At the r2SCAN on r2SCAN+rVV10 geometries level, a surface Ru atom (bonded to 9 Ru, and to C of the adsorbate; 1.1 Å below the adsorbate-free surface's top heavy atom) beside reacted W(CO)6 (split into C5O5W (on Ru) and CO (on Ru)) on Ru(0001), with a quarter layer of O in hcp hollows (2×2) (coverage 0.99 per nm²) (remark: other products may be lower) shows a net Bader charge of the ruthenium atom in the ground state of 0.10 e and a Ru Bader charge (core-hole state, incl. hole charge) of -0.21 e.